non-crystalline InGaZnO<sub>4</sub>, O atom (bonded to 3 In and 1 Zn; 3.79 Å from the defect) at interstitial H (charge -1; as H on metal; nearest metals Ga at 1.6 Å, Zn at 1.8 Å, Ga at 2.9 Å, In at 3.0 Å and Ga at 3.2 Å) by HSE06 on r2SCAN geometries (remark: such values missed their lab check; a learned potential made the glass; usually not the lowest form at this charge) => ¹⁷O QCC (C_Q) -3.56 MHz